rev-vdW-DF2 run on conversion of adsorbed CH2CHCH2 and adsorbed oxygen into adsorbed CH2CCH2 and adsorbed OH on Ru(0001) finished: C-H bond length in the transition state (breaking bond) = 1.51 Å, r(H···O) of the newly forming bond in the transition structure = 1.24 Å, magnitude of the imaginary frequency at the transition state in the rigid-slab approximation = 1494 cm-1, net atomic Bader charges summed over the adsorbate in the transition state = -1.05 e, change in forward activation energy on including zero-point energy = -0.09 eV